First-principles data

Compound	Space group	Theory	Calculated band gap [eV]	lab value
SrGa3Cr9O19	P63/mmc	r2SCAN+U	2.3	-
CaLa2Se4	I-42d	G0W0 with spin-orbit coupling	3.0	-
Li3Ca2SbO6	C2/m	HSE	5.0	-
silver bismuth telluride	R-3m	r2SCAN+rVV10	0.0	AgBiTe2 (rocksalt (B1), Fm-3m): band gap = 0.3 eV
Sr3Ga2O6	I4/mmm	r2SCAN+rVV10	1.8	-
Al2O3	Pbcn	r2SCANh	7.6	Al2O3 (phase not stated): band gap = 8.7 eV
ZnBe2Te3	Cc	DD-r2SCANH with spin-orbit coupling	2.7	-
Al2Te3	Cc	G0W0 with spin-orbit coupling	2.5	Al2Te3 (hexagonal, P63mc): band gap = 2.3 eV